Computed values

compound; case; functional; diameter of the widest opening once the most weakly held molecule is removed [Å]; fraction of the surface covered by the molecules' van der Waals spheres; diameter of the widest opening [Å]; mean height of the molecules' top atoms above the surface [Å]
Ru(0001) (clean surface); full inhibitor layer of benzenethiol (bound by PhSH → C6H5S* + ½ H2), 1.57 nm² supercell, coverage of 1.9 molecules/nm²; r²SCAN+rVV10; 7.2; 0.79; 2.1; 2.6